Simulation summary

C6Si5Sn (P3m1, #156), +1.5% [11-20] uniaxial strain by GFN1-xTB (tight binding) → hole conductivity effective mass (directional harmonic mean) 1.163 m_e, E_strain 2.772 meV/atom, uniaxial tensile stress (negative in compression) 5.075 GPa
WSeS (P-3m1), +2.4% uniaxial strain along [1-100] by GFN1-xTB (tight binding) → hole conductivity effective mass (directional harmonic mean) 0.869 m_e, E_strain 5.705 meV/atom, uniaxial tensile stress (negative in compression) 4.152 GPa
Ge4PtTi3 (Pm, #6) by MS2 → density of states within about 0.2 eV of the Fermi energy 0.475 states/eV per atom
Ge4NiPd3 (Pm, #6) by GGA-PBEsol → lattice parameter a 5.621 Å, length of lattice vector b 3.544 Å, cell length c 6.096 Å, theoretical density 9.139 g/cc, mean nearest-neighbor separation 2.437 Å, conventional unit-cell parameter β 90.10 °